DFT results

We ran ωB97M-V//ωB97X-D3(BJ) on the gas-phase dissociative electron attachment e⁻ + nPrSH → CH3CH2CHSH + H⁻ (parent molecule: 1-propanethiol) (remark: not checked against measurements) and found that its thermodynamic threshold energy at 0 K is 3.21 eV.